KIF4 in I4/mcm
functional: r2SCAN meta-GGA
remark: doubtful
mean NN distance: 2.156 angstrom
cell parameter along the c axis: 11.35 angstrom
I-site bond length averaged over the 4 nearest neighbours: 2.039 angstrom

orthorhombic Sn₅PbCa₂ in Pmmm, +1.5% shear strain between [100] and [001]
functional: DFT (PBEsol)
mean NN distance: 3.301 angstrom
shortest center-to-vertex distance in the Sn coordination polyhedron: 3.286 angstrom
maximum first-shell bond length around tin: 3.394 angstrom

rhombohedral TaAg₂SbO₆ in R3̄, +3.6% shear strain between [1-100] and [0001]
functional: DFT (PBE)
mean NN distance: 2.084 angstrom
shortest center-to-vertex distance in the Sb coordination polyhedron: 1.999 angstrom
maximum first-shell bond length around antimony: 2.036 angstrom

monoclinic Cu₇NaO₄ in C2/m, +3% shear strain between [010] and [001]
functional: DFT (PBE)
mean NN distance: 1.886 angstrom
shortest center-to-vertex distance in the Cu coordination polyhedron: 1.831 angstrom
maximum first-shell bond length around copper: 1.886 angstrom

BaSrZr2O6 in Fm-3m, +3.38% shear strain between [110] and [001]
functional: DFT (PBEsol)
mean NN distance: 2.242 angstrom
shortest center-to-vertex distance in the O coordination polyhedron: 2.077 angstrom
maximum first-shell bond length around oxygen: 2.077 angstrom

Sn2HfGeN4 in Cm, +2.4% shear strain between [100] and [010]
functional: DFT (PBE)
mean NN distance: 1.998 angstrom
shortest center-to-vertex distance in the Sn coordination polyhedron: 2.233 angstrom
maximum first-shell bond length around tin: 2.304 angstrom

A-type Pr₂O₃ in P3̄m1, +2% biaxial strain in the (10-10) plane, other dimensions held
functional: DFT (PBE)
mean NN distance: 2.396 angstrom
shortest center-to-vertex distance in the Pr coordination polyhedron: 2.328 angstrom
maximum first-shell bond length around praseodymium: 2.715 angstrom

cubic InPdLi₂ in F4̄3m, on the lattice of Li2PdAl
functional: DFT (PBE)
mean NN distance: 2.642 angstrom
In-site bond length averaged over the 8 nearest neighbours: 2.642 angstrom

tetragonal AlCoIrW in P4mm, on the lattice of TiIrCoAl
functional: DFT (PBEsol)
mean NN distance: 2.519 angstrom
W-site bond length averaged over the 14 nearest neighbours: 2.770 angstrom

tetragonal TiCaSrO₄ in I4mm, -3% biaxial strain in the (001) plane, other dimensions held
functional: DFT (PBE)
mean NN distance: 2.049 angstrom
shortest center-to-vertex distance in the Sr coordination polyhedron: 2.359 angstrom
maximum first-shell bond length around strontium: 2.676 angstrom

TiPbS₃, sheet
functional: rev-vdW-DF2
mean NN distance: 2.532 angstrom
out-of-plane distance between the outermost atoms: 7.378 angstrom
unit-cell edge length a: 3.561 angstrom
S-site bond length averaged over the 3 nearest neighbours: 2.522 angstrom

B20 CoSi in P2₁3, +2.4% biaxial strain in the (111) plane, other dimensions held
functional: DFT (PBEsol)
mean NN distance: 2.324 angstrom
shortest center-to-vertex distance in the Si coordination polyhedron: 2.296 angstrom
maximum first-shell bond length around silicon: 2.786 angstrom

L10 ZnPd in P4/mmm, +1.6% uniaxial strain along [001], other dimensions held
functional: DFT (PBEsol)
mean NN distance: 2.645 angstrom
shortest center-to-vertex distance in the Pd coordination polyhedron: 2.645 angstrom
maximum first-shell bond length around palladium: 2.851 angstrom

CdMnSSe in Cm, -1.5% biaxial strain in the (001) plane, other dimensions held
functional: DFT (PBEsol)
mean NN distance: 2.436 angstrom
shortest center-to-vertex distance in the S coordination polyhedron: 2.352 angstrom
maximum first-shell bond length around sulfur: 2.520 angstrom

monoclinic Al₂Ni in P2₁/m, +2.25% shear strain between [100] and [010]
functional: DFT (PBE)
mean NN distance: 2.494 angstrom
shortest center-to-vertex distance in the Ni coordination polyhedron: 2.488 angstrom
maximum first-shell bond length around nickel: 2.952 angstrom

monoclinic Ge₃SSeTe in Cm, +4.5% shear strain between [010] and [001]
functional: DFT (PBE)
mean NN distance: 2.606 angstrom
shortest center-to-vertex distance in the S coordination polyhedron: 2.504 angstrom
maximum first-shell bond length around sulfur: 2.624 angstrom

monoclinic GaAlIn₂As₄ in Pm, +2.25% biaxial strain in the (010) plane, other dimensions held
functional: DFT (PBE)
mean NN distance: 2.568 angstrom
shortest center-to-vertex distance in the In coordination polyhedron: 2.669 angstrom
maximum first-shell bond length around indium: 2.720 angstrom

orthorhombic CuAgSe in Cmcm, +5.4% shear strain between [001] and [100]
functional: r2SCAN meta-GGA
mean NN distance: 2.440 angstrom
shortest center-to-vertex distance in the Se coordination polyhedron: 2.380 angstrom
maximum first-shell bond length around selenium: 2.560 angstrom

trigonal ordered Ga₀.₅Al₀.₅N in P3m1, on the lattice of InAlN2
functional: DFT (PBE)
mean NN distance: 2.033 angstrom
Ga-site bond length averaged over the 4 nearest neighbours: 2.075 angstrom

GaAlO3 in R3m, on the lattice of InAlO3
functional: DFT (PBE)
mean NN distance: 1.986 angstrom
Ga-site bond length averaged over the 6 nearest neighbours: 2.149 angstrom

hexagonal ordered Pd₂Ge₀.₅Si₀.₅ in P6̄m2, on the lattice of Ni4GeSi
functional: DFT (PBE)
mean NN distance: 2.363 angstrom
d_avg (Pd site to first-shell neighbours): 2.564 angstrom

tetragonal SnHfPb₂O₆ in P4/mmm, on the lattice of Pb2TiSnO6
functional: DFT (PBEsol)
mean NN distance: 2.159 angstrom
Hf-site bond length averaged over the 6 nearest neighbours: 2.005 angstrom

orthorhombic Ga₂InP₂Sb in Imm2, on the lattice of InGa2As2Sb
functional: DFT (PBEsol)
mean NN distance: 2.498 angstrom
P-site bond length averaged over the 4 nearest neighbours: 2.503 angstrom

trigonal AlGaNSb in P3m1, on the lattice of GaAlNAs
functional: DFT (PBEsol)
mean NN distance: 2.048 angstrom
Sb-site bond length averaged over the 4 nearest neighbours: 2.505 angstrom

rhombohedral AlInMgO₄ in R3m, +2% uniaxial strain along [1-100], other dimensions held
functional: DFT (PBEsol)
mean NN distance: 1.952 angstrom
shortest center-to-vertex distance in the O coordination polyhedron: 1.860 angstrom
maximum first-shell bond length around oxygen: 2.203 angstrom

rhombohedral Si₅C₃Ge₂ in R3m, +2.25% shear strain between [0001] and [1-100]
functional: DFT (PBEsol)
mean NN distance: 1.991 angstrom
shortest center-to-vertex distance in the Ge coordination polyhedron: 2.301 angstrom
maximum first-shell bond length around germanium: 2.403 angstrom

TaMo3S5Te3 in Pm, -3.6% biaxial strain in the (001) plane, other dimensions held
functional: PBE+D3(BJ)
mean NN distance: 2.474 angstrom
shortest center-to-vertex distance in the Ta coordination polyhedron: 2.385 angstrom
maximum first-shell bond length around tantalum: 2.385 angstrom

Ti3Rh5 in Pbam, +2.25% shear strain between [100] and [001]
functional: r2SCAN meta-GGA
mean NN distance: 2.552 angstrom
shortest center-to-vertex distance in the Rh coordination polyhedron: 2.518 angstrom
maximum first-shell bond length around rhodium: 2.993 angstrom

tetragonal MgBa₃P₂O in P4/mmm, on the lattice of Ba3CdP2O
functional: DFT (PBE)
mean NN distance: 2.565 angstrom
Mg-site bond length averaged over the 2 nearest neighbours: 2.380 angstrom

monoclinic PdZrNb₂Si₄ in Pm, on the lattice of Nb2TiPdSi4
functional: DFT (PBEsol)
mean NN distance: 2.518 angstrom
Zr-site bond length averaged over the 11 nearest neighbours: 2.753 angstrom

trigonal Zn₂PbS₂Se in P3m1, on the lattice of HgZn2S2Se
functional: DFT (PBE)
mean NN distance: 2.463 angstrom
Pb-site bond length averaged over the 4 nearest neighbours: 2.818 angstrom

orthorhombic CuO in Cmce, +2.4% biaxial strain in the (001) plane, other dimensions held
functional: r²SCAN+rVV10
mean NN distance: 1.962 angstrom
shortest center-to-vertex distance in the O coordination polyhedron: 1.962 angstrom
maximum first-shell bond length around oxygen: 2.004 angstrom